Computed values

1. amorphous Si0.5Ca0.26Y0.24O0.695N0.617: r2SCAN with HSE06's shift (remark: a learned potential made the glass) calculated Tauc gap 4.31 eV, refractive index at 633 nm 1.937
2. amorphous Al0.41Hf0.36Zr0.23O0.935N0.573: r²SCAN (remark: a learned potential made the glass) static dielectric constant 19.9